Calculated properties

DFT-r2SCAN gives an O atom (bonded to 2 Ga and 2 Zn; 2.95 Å from the defect) at interstitial H (charge -1; as a hydroxyl; nearest metals Ga at 2.4 Å, Zn at 2.5 Å, Zn at 2.5 Å, Zn at 2.6 Å and Zn at 3.0 Å) in amorphous Ga-Zn oxide (Ga:Zn = 1:2) (remark: not checked against measurements; a learned potential made the glass; it may ionize in a larger cell; metals trap two of the electrons, and in HSE06 such forms are almost never as stable as charge +1; without the cell's charged background, about 0.2 eV higher per unit of positive charge; with the core hole its sign may differ) an initial-state contribution to the O 1s binding energy shift from the average over O atoms in the defect-free film of 0.12 eV and a defect-induced initial-state shift in the O 1s binding energy of the same atom of -0.09 eV.
DFT-r2SCAN gives an O atom (bonded to 2 In and 1 Ga; 3.99 Å from the defect) at an O vacancy (charge +2; the missing O was bonded to 1 In, 1 Ga and 2 Zn; nearest metals Zn at 2.1 Å, Zn at 2.1 Å, In at 2.4 Å, Ga at 2.6 Å and In at 3.0 Å) in amorphous indium gallium zinc oxide with an atomic ratio of In:Ga:Zn = 2:1:3 (remark: not checked against measurements; a learned potential made the glass; without the cell's charged background, about 0.2 eV higher per unit of positive charge; with the core hole its sign may differ) an initial-state contribution to the O 1s binding energy shift from the average over O atoms in the defect-free film of -0.34 eV and a defect-induced initial-state shift in the O 1s binding energy of the same atom of -0.06 eV.
DFT-r2SCAN predicts that an O atom (bonded to 1 In and 3 Zn; 3.41 Å from the defect) at interstitial H (charge -1; as H on metal; nearest metals Zn at 1.7 Å, In at 1.8 Å, In at 2.7 Å, Zn at 3.3 Å and In at 3.4 Å) in amorphous indium gallium zinc oxide with an atomic ratio of In:Ga:Zn = 1:3:6 (remark: not checked against measurements; a learned potential made the glass; usually not the lowest form at this charge; without the cell's charged background, about 0.2 eV higher per unit of positive charge; with the core hole its sign may differ) has an initial-state contribution to the O 1s binding energy shift from the average over O atoms in the defect-free film of -0.21 eV and a defect-induced initial-state shift in the O 1s binding energy of the same atom of -0.03 eV.
DFT-r2SCAN predicts that an O atom (bonded to 2 In and 1 Zn; 3.53 Å from the defect) at an O vacancy (charge +2; the missing O was bonded to 2 In and 2 Ga; nearest metals In at 2.3 Å, Ga at 2.5 Å, In at 2.6 Å, Ga at 3.0 Å and Ga at 3.3 Å) in low-density amorphous structure of InGaZnO4 at 5.53 grams per cubic centimetre (remark: not checked against measurements; a learned potential made the glass; without the cell's charged background, about 0.2 eV higher per unit of positive charge; with the core hole its sign may differ) has an initial-state contribution to the O 1s binding energy shift from the average over O atoms in the defect-free film of -0.10 eV and a defect-induced initial-state shift in the O 1s binding energy of the same atom of 0.04 eV.
DFT-r2SCAN predicts that an O atom (neighbours Zn at 2.02 Å (which has 4 O), In at 2.18 Å (6 O), In at 2.19 Å (5 O), In at 2.23 Å (6 O); 2.67 Å from the defect) at interstitial H (charge -1; as H on metal; nearest metals Zn at 1.7 Å, Zn at 1.8 Å, In at 2.2 Å, Zn at 3.3 Å and Zn at 3.3 Å) in amorphous In-Zn oxide (In:Zn = 1:1) (remark: not checked against measurements; a learned potential made the glass; usually not the lowest form at this charge; includes a lasting rearrangement of the glass; without the cell's charged background, about 0.2 eV higher per unit of positive charge; with the core hole its sign may differ) has an initial-state contribution to the O 1s binding energy shift from the average over O atoms in the defect-free film of -0.56 eV and a defect-induced initial-state shift in the O 1s binding energy of the same atom of -0.48 eV.
DFT-r2SCAN predicts that an O atom (neighbours Ga at 1.93 Å (which has 5 O), In at 2.13 Å (6 O), In at 2.16 Å (6 O), Zn at 2.31 Å (5 O)) in amorphous indium gallium zinc oxide with an atomic ratio of In:Ga:Zn = 3:1:2 (undefected host, quenched structure no. 1) (remark: not checked against measurements; a learned potential made the glass) has an initial-state contribution to the O 1s binding energy shift from the average over O atoms in the defect-free film of -0.04 eV.
DFT-r2SCAN gives an O atom (bonded to 2 In and 1 Zn; 2.93 Å from the defect) at an O vacancy holding two H (charge +2; as one H on metal and a hydroxyl; the missing O was bonded to 4 In; nearest metals In at 2.1 Å, In at 2.3 Å, In at 2.6 Å, In at 2.6 Å and In at 3.3 Å) in amorphous In-Ga-Zn oxide (In:Ga:Zn = 4:2:3) (remark: not checked against measurements; a learned potential made the glass; without the cell's charged background, about 0.2 eV higher per unit of positive charge; with the core hole its sign may differ) an initial-state contribution to the O 1s binding energy shift from the average over O atoms in the defect-free film of -0.14 eV and a defect-induced initial-state shift in the O 1s binding energy of the same atom of 0.37 eV.
DFT-r2SCAN gives an O atom (bonded to 3 In; 3.80 Å from the defect) at an O vacancy (charge 0; the missing O was bonded to 4 In; nearest metals In at 1.9 Å, In at 2.1 Å, In at 2.3 Å, In at 2.3 Å and In at 3.4 Å) in amorphous indium gallium zinc oxide with an atomic ratio of In:Ga:Zn = 10:1:1 (remark: not checked against measurements; a learned potential made the glass; with the core hole its sign may differ) an initial-state contribution to the O 1s binding energy shift from the average over O atoms in the defect-free film of -0.31 eV and a defect-induced initial-state shift in the O 1s binding energy of the same atom of -0.19 eV.
DFT-r2SCAN gives an O atom (bonded to 4 In; 2.84 Å from the defect) at interstitial H (charge +1; as a hydroxyl; nearest metals In at 2.6 Å, In at 2.6 Å, In at 2.8 Å, In at 2.9 Å and In at 3.1 Å) in amorphous indium gallium zinc oxide with an atomic ratio of In:Ga:Zn = 3:1:1 (remark: not checked against measurements; a learned potential made the glass; without the cell's charged background, about 0.2 eV higher per unit of positive charge; with the core hole its sign may differ) an initial-state contribution to the O 1s binding energy shift from the average over O atoms in the defect-free film of 0.30 eV and a defect-induced initial-state shift in the O 1s binding energy of the same atom of 0.07 eV.
DFT-r2SCAN gives an O atom (bonded to 1 In, 1 Ga and 2 Zn; 3.08 Å from the defect) at interstitial H (charge -1; as H on metal; nearest metals Zn at 1.6 Å, In at 1.9 Å, Ga at 2.8 Å, In at 2.9 Å and In at 2.9 Å) in amorphous indium gallium zinc oxide with an atomic ratio of In:Ga:Zn = 1:2:1 (remark: not checked against measurements; a learned potential made the glass; usually not the lowest form at this charge; without the cell's charged background, about 0.2 eV higher per unit of positive charge; with the core hole its sign may differ) an initial-state contribution to the O 1s binding energy shift from the average over O atoms in the defect-free film of 0.28 eV and a defect-induced initial-state shift in the O 1s binding energy of the same atom of 0.19 eV.
PBEsol on HSE06 geometries gives the model's only O atom bonded to two Ga and one In in the amorphous InGaZn4O7 in a stack of amorphous Al2O3/amorphous InGaZn4O7 heterostructure (remark: atoms' shifts narrowly missed their lab check; one small model of the interface) an initial-state O 1s BE shift vs. the mean BE inside a-InGaZn4O7 of -0.09 eV.
DFT-r2SCAN gives an O atom (bonded to 2 In and 1 Ga; 1.89 Å from the defect) at interstitial H (charge +1; as a hydroxyl; nearest metals Ga at 2.4 Å, In at 2.6 Å, Zn at 2.6 Å, Ga at 2.8 Å and In at 3.1 Å) in amorphous indium gallium zinc oxide with an atomic ratio of In:Ga:Zn = 3:2:1 (remark: not checked against measurements; a learned potential made the glass; without the cell's charged background, about 0.2 eV higher per unit of positive charge; with the core hole its sign may differ) an initial-state contribution to the O 1s binding energy shift from the average over O atoms in the defect-free film of -0.07 eV and a defect-induced initial-state shift in the O 1s binding energy of the same atom of 0.28 eV.
DFT-r2SCAN gives an O atom (bonded to 1 In and 2 Ga; 3.49 Å from the defect) at an O vacancy (charge 0; the missing O was bonded to 1 In, 1 Ga and 1 Zn; nearest metals Ga at 1.5 Å, In at 1.9 Å, Zn at 2.5 Å, Ga at 3.4 Å and Zn at 3.5 Å) in amorphous In-Ga-Zn oxide (In:Ga:Zn = 2:1:1) (remark: not checked against measurements; a learned potential made the glass; with the core hole its sign may differ) an initial-state contribution to the O 1s binding energy shift from the average over O atoms in the defect-free film of 0.42 eV and a defect-induced initial-state shift in the O 1s binding energy of the same atom of 0.00 eV.
DFT-r2SCAN gives an O atom (bonded to 2 In and 2 Zn; 2.74 Å from the defect) at an O vacancy holding one H (charge +1; as H on metal; the missing O was bonded to 3 In and 1 Zn; nearest metals Zn at 2.1 Å, In at 2.1 Å, In at 2.6 Å, In at 3.1 Å and In at 3.2 Å) in a-InZnO (In:Zn = 1:2) (remark: not checked against measurements; a learned potential made the glass; without the cell's charged background, about 0.2 eV higher per unit of positive charge; with the core hole its sign may differ) an initial-state contribution to the O 1s binding energy shift from the average over O atoms in the defect-free film of 0.19 eV and a defect-induced initial-state shift in the O 1s binding energy of the same atom of 0.07 eV.
DFT-r2SCAN predicts that an O atom (bonded to 2 In and 1 Zn; to 3 In and 1 Zn without the defect; 3.38 Å from the defect) at an O vacancy (charge 0; the missing O was bonded to 4 In; nearest metals In at 2.0 Å, In at 2.1 Å, In at 2.3 Å, In at 2.4 Å and In at 3.5 Å) in a-InZnO (In:Zn = 5:1) (remark: not checked against measurements; a learned potential made the glass; it may ionize in a larger cell; with the core hole its sign may differ) has an initial-state contribution to the O 1s binding energy shift from the average over O atoms in the defect-free film of -0.54 eV and a defect-induced initial-state shift in the O 1s binding energy of the same atom of -0.42 eV.
DFT-r2SCAN predicts that an O atom (bonded to 1 In and 3 Zn; 2.91 Å from the defect) at an O vacancy holding one H (charge +1; as H on metal; the missing O was bonded to 2 In and 2 Zn; nearest metals In at 1.9 Å, Zn at 2.5 Å, In at 2.6 Å, Zn at 3.0 Å and Zn at 3.4 Å) in amorphous indium gallium zinc oxide with an atomic ratio of In:Ga:Zn = 1:1:2 (remark: not checked against measurements; a learned potential made the glass; without the cell's charged background, about 0.2 eV higher per unit of positive charge; with the core hole its sign may differ) has an initial-state contribution to the O 1s binding energy shift from the average over O atoms in the defect-free film of 0.40 eV and a defect-induced initial-state shift in the O 1s binding energy of the same atom of 0.39 eV.